First-principles data

With r2SCAN meta-GGA, we obtain for tetragonal Ni5HfSc4 (P4/mmm, no. 123) a lattice constant a of 3.143 Å and a lattice constant c of 15.89 Å.
With r2SCAN meta-GGA, we obtain for orthorhombic ZnMgSi2As4 (Ama2, no. 40) a volume of 23 Å³/atom.